Simulation summary

PBEsol run on BN, 2D sheet, uniaxially strained by +2.4% along a shortest lattice vector, transverse dimensions unchanged (remark: doubtful: it includes the strain energy of another functional's geometry) finished: energy relative to the unstrained cell = 17.95 meV/atom
MEAM (force field) run on hexagonal LiMg7 [P-6m2, #187], +1% (0001) biaxial strain finished: energy relative to the unstrained cell = 0.913 meV/atom, mean in-plane stress, positive in tension = 0.629 GPa
AIREBO (force field) run on cubic C [Fd-3m, #227], +0.75% (111) biaxial strain finished: energy relative to the unstrained cell = 2.715 meV/atom, mean in-plane stress, positive in tension = 10.10 GPa
MACE-MPA-0 (machine-learned potential) run on monoclinic GaGeSiO6 [P2, #3], +0.75% (010) biaxial strain finished: energy relative to the unstrained cell = 0.300 meV/atom, mean in-plane stress, positive in tension = 0.380 GPa
rigid-ion Morse (force field) run on Si2GeO6 [C222], +2% biaxial strain in the (010) plane, other dimensions held finished: energy relative to the unstrained cell = 10.52 meV/atom, mean in-plane stress, positive in tension = 5.463 GPa
PET-OMat-S (machine-learned potential) run on layered perovskite Sr2MoO4 [I4/mmm], +2.4% uniaxial strain along [100], other dimensions held finished: energy relative to the unstrained cell = 2.722 meV/atom, uniaxial stress, positive in tension = 2.478 GPa
GFN1-xTB (tight binding) run on monoclinic Ga2Al2P3As [Pm, #6], (100) biaxial strain, ε∥ = +3.6%, ε⊥ = 0 finished: energy relative to the unstrained cell = 26.65 meV/atom, mean in-plane stress, positive in tension = 4.949 GPa
PET-OMat-S (machine-learned potential) run on ZrTiSi2 [P21/m], -1% biaxial strain in the (100) plane finished: energy relative to the unstrained cell = 3.092 meV/atom, mean in-plane stress, positive in tension = -3.068 GPa